r2SCAN+rVV10 predicts that Mn6 cluster adsorbed on monolayer MoS2 (most stable horizontal arrangement) has a shortest Mn-Mn distance within the cluster of 2.72 Å, a shortest distance to a surface S atom of 2.36 Å, a net Bader charge on the cluster of 2.57 e, a net Hirshfeld spin moment on the cluster of 1.2 μB and an adhesion energy against the free cluster frozen in this shape (positive if bound) of 5.15 eV.